Computed values

Crystal  Symmetry  System  Method  Remark  Result
wurtzite beryllium monoxide  -  (H_{i}–B_{Be}) defect complex, charge -4, C1 symmetry, atom: the defect's H, with 1 B as neighbours  r²SCAN  the structure may be metastable in r2SCAN  single-atom spring constant k_max along the stiffest direction with all other atoms clamped 28.8 eV/Å²; on-site IFC (intermediate axis, other atoms fixed) 4.95 eV/Å²; on-site IFC (softest axis, other atoms fixed) 2.55 eV/Å²; EZP(H) − EZP(D) in the harmonic approximation 84 meV
c-boron monoarsenide  -  (H_{i}–C_{As}) defect complex, charge -1, C3v symmetry, atom: the defect's C, with 3 B and 1 H as neighbours  r²SCAN  further local modes may be missing  single-atom spring constant k_max along the stiffest direction with all other atoms clamped 23.2 eV/Å²; on-site IFC (intermediate axis, other atoms fixed) 23.2 eV/Å²; on-site IFC (softest axis, other atoms fixed) 10.0 eV/Å²
A-lanthanum(III) oxide  -  (N_{O}–Al_{La}) defect complex, charge +2, at a 4-fold site of O, C1 symmetry, atom: the defect's N, with 1 O, 1 Al and 2 La as neighbours  r²SCAN  -  single-atom spring constant k_max along the stiffest direction with all other atoms clamped 31.2 eV/Å²; on-site IFC (intermediate axis, other atoms fixed) 13.7 eV/Å²; on-site IFC (softest axis, other atoms fixed) 3.25 eV/Å²
polar orthorhombic hafnium dioxide  Pca21, orthorhombic  (N_{O}–N_{O}) defect complex, charge +3, at a 3-fold site of O and a 4-fold site of O, C1 symmetry, atom: one of the defect's two N, with 1 N and 3 Hf as neighbours  r²SCAN  -  single-atom spring constant k_max along the stiffest direction with all other atoms clamped 101.4 eV/Å²; on-site IFC (intermediate axis, other atoms fixed) 5.34 eV/Å²; on-site IFC (softest axis, other atoms fixed) 3.41 eV/Å²